Relaxed structures from a DFT study of a layer of atomic N on the Cu(100) surface; 10.2 N atoms/nm²

They can include metastable forms, forms that only their symmetry keeps from distorting, and reference structures, such as a clean host or a free molecule. Many lattices were held, and may come from another functional. Learned potentials proposed many of the starting structures, and made any amorphous part.

A slab (63 Cu and 6 N atoms), relaxed in rev-vdW-DF2 with the first 18 atoms held:
69
Lattice="7.6515 0 0 0 7.6515 0 0 0 24.3" pbc="T T F"
Cu 1.275 1.275 5.5
Cu 3.826 1.275 5.5
Cu 6.376 1.275 5.5
Cu 1.275 3.826 5.5
Cu 3.826 3.826 5.5
Cu 6.376 3.826 5.5
Cu 1.275 6.376 5.5
Cu 3.826 6.376 5.5
Cu 6.376 6.376 5.5
Cu 0 0 7.303
Cu 2.55 0 7.303
Cu 5.101 0 7.303
Cu 0 2.55 7.303
Cu 2.55 2.55 7.303
Cu 5.101 2.55 7.303
Cu 0 5.101 7.303
Cu 2.55 5.101 7.303
Cu 5.101 5.101 7.303
Cu 1.267 1.281 9.113
Cu 3.83 1.279 9.112
Cu 6.374 1.276 9.121
Cu 1.275 3.827 9.121
Cu 3.827 3.828 9.119
Cu 6.375 3.827 9.116
Cu 1.27 6.369 9.113
Cu 3.832 6.37 9.112
Cu 6.374 6.377 9.12
Cu 5.113 0 10.941
Cu 7.626 0 10.931
Cu 2.554 2.571 10.934
Cu 5.1 2.563 10.929
Cu 7.637 2.569 10.933
Cu 2.557 5.073 10.934
Cu 5.114 5.09 10.942
Cu 7.642 5.092 10.936
Cu 2.548 7.65 10.856
Cu 6.353 1.309 12.767
Cu 1.195 1.362 12.767
Cu 3.908 1.377 12.835
Cu 1.279 3.826 12.793
Cu 3.848 3.818 12.824
Cu 6.363 3.835 12.784
Cu 1.21 6.269 12.789
Cu 3.91 6.267 12.807
Cu 6.383 6.369 12.788
N 2.562 7.649 12.802
Cu 7.622 2.564 14.543
Cu 7.618 0.012 14.555
Cu 5.165 5.124 14.646
Cu 5.153 0.023 14.657
Cu 2.531 2.533 14.716
Cu 5.064 2.557 14.722
Cu 2.566 5.003 14.7
Cu 0.024 5.124 14.657
Cu 2.531 7.606 14.691
N 7.623 2.519 16.456
Cu 6.366 4.006 16.521
Cu 4.028 6.327 16.511
Cu 6.451 6.434 16.45
N 2.563 7.606 16.574
Cu 1.174 1.153 16.68
Cu 3.823 1.249 16.714
Cu 1.26 3.775 16.687
N 2.544 5.055 16.734
N 5.098 2.538 16.768
Cu 3.87 3.849 16.963
Cu 6.321 1.193 17.212
Cu 1.2 6.276 17.198
N 7.492 7.469 17.63

A slab (63 Cu and 6 N atoms), relaxed in rev-vdW-DF2 with the first 18 atoms held:
69
Lattice="7.6515 0 0 0 7.6515 0 0 0 24.3" pbc="T T F"
Cu 1.275 1.275 5.5
Cu 3.826 1.275 5.5
Cu 6.376 1.275 5.5
Cu 1.275 3.826 5.5
Cu 3.826 3.826 5.5
Cu 6.376 3.826 5.5
Cu 1.275 6.376 5.5
Cu 3.826 6.376 5.5
Cu 6.376 6.376 5.5
Cu 0 0 7.303
Cu 2.55 0 7.303
Cu 5.101 0 7.303
Cu 0 2.55 7.303
Cu 2.55 2.55 7.303
Cu 5.101 2.55 7.303
Cu 0 5.101 7.303
Cu 2.55 5.101 7.303
Cu 5.101 5.101 7.303
Cu 1.277 1.277 9.107
Cu 3.828 1.268 9.113
Cu 6.384 1.276 9.115
Cu 1.268 3.828 9.113
Cu 3.826 3.826 9.114
Cu 6.374 3.824 9.117
Cu 1.276 6.384 9.115
Cu 3.824 6.374 9.117
Cu 6.374 6.374 9.117
Cu 0.019 0.019 10.917
Cu 2.557 0.007 10.935
Cu 2.547 2.547 10.909
Cu 5.105 2.529 10.91
Cu 0.007 2.557 10.935
Cu 2.529 5.106 10.91
Cu 5.085 5.086 10.935
Cu 7.642 5.111 10.925
Cu 5.111 7.642 10.925
Cu 1.342 1.342 12.748
Cu 3.758 3.758 12.691
Cu 6.362 3.802 12.728
Cu 3.802 6.363 12.728
Cu 6.377 6.377 12.699
Cu 3.881 1.236 12.764
Cu 6.42 1.26 12.752
Cu 1.236 3.881 12.764
Cu 1.26 6.42 12.752
Cu 4.901 4.901 14.406
Cu 2.634 0.033 14.541
Cu 0.11 0.11 14.525
Cu 0.033 2.634 14.541
Cu 5.132 2.412 14.553
Cu 2.641 2.641 14.639
Cu 2.412 5.132 14.553
Cu 7.528 5.267 14.634
Cu 5.267 7.528 14.634
N 5.815 5.814 15.803
N 2.822 0.186 16.448
N 0.186 2.821 16.448
Cu 6.299 3.984 16.434
Cu 3.983 6.298 16.433
Cu 1.365 1.364 16.512
Cu 4.161 1.442 16.732
Cu 1.443 4.16 16.732
Cu 6.903 6.903 16.792
Cu 4.049 4.049 17.543
N 5.234 2.687 17.553
N 2.687 5.234 17.554
Cu 6.747 1.669 17.765
Cu 1.67 6.747 17.765
N 0.261 0.261 17.956

A slab (63 Cu and 6 N atoms), relaxed in rev-vdW-DF2 with the first 18 atoms held:
69
Lattice="7.6515 0 0 0 7.6515 0 0 0 24.3" pbc="T T F"
Cu 1.275 1.275 5.5
Cu 3.826 1.275 5.5
Cu 6.376 1.275 5.5
Cu 1.275 3.826 5.5
Cu 3.826 3.826 5.5
Cu 6.376 3.826 5.5
Cu 1.275 6.376 5.5
Cu 3.826 6.376 5.5
Cu 6.376 6.376 5.5
Cu 0 0 7.303
Cu 2.55 0 7.303
Cu 5.101 0 7.303
Cu 0 2.55 7.303
Cu 2.55 2.55 7.303
Cu 5.101 2.55 7.303
Cu 0 5.101 7.303
Cu 2.55 5.101 7.303
Cu 5.101 5.101 7.303
Cu 1.281 1.274 9.117
Cu 3.82 1.272 9.115
Cu 6.376 1.275 9.12
Cu 1.275 3.829 9.113
Cu 3.825 3.827 9.11
Cu 6.376 3.83 9.111
Cu 1.277 6.374 9.116
Cu 3.825 6.374 9.118
Cu 6.374 6.37 9.117
Cu 0.013 2.569 10.915
Cu 2.551 2.556 10.929
Cu 5.085 2.564 10.906
Cu 0.001 5.096 10.936
Cu 2.55 5.09 10.929
Cu 5.095 5.092 10.938
Cu 0.013 7.638 10.913
Cu 2.554 7.644 10.939
Cu 5.09 7.636 10.925
Cu 6.377 1.291 12.61
Cu 1.294 1.291 12.736
Cu 3.804 1.285 12.747
Cu 6.374 6.342 12.743
Cu 1.279 3.833 12.782
Cu 3.806 3.83 12.789
Cu 6.361 3.846 12.762
Cu 1.293 6.346 12.751
Cu 3.82 6.338 12.763
N 6.286 1.296 14.505
Cu 0.031 7.608 14.508
Cu 2.529 7.627 14.513
Cu -0.001 2.635 14.609
Cu 0.031 5.135 14.629
Cu 5.03 7.569 14.593
Cu 2.506 2.539 14.653
Cu 4.934 2.633 14.681
Cu 2.581 5.048 14.653
Cu 5.153 5.097 14.666
N 2.718 0.158 16.422
Cu 4.041 6.401 16.529
Cu 6.488 6.461 16.451
Cu 1.243 1.261 16.627
N 7.639 2.618 16.593
Cu 6.29 3.957 16.646
Cu 1.257 3.906 16.661
N 2.602 5.117 16.673
Cu 3.986 1.362 16.954
Cu 3.917 3.879 17.007
Cu 1.34 6.446 17.105
Cu 6.461 1.354 17.574
N 7.552 7.503 17.593
N 5.11 2.647 17.654
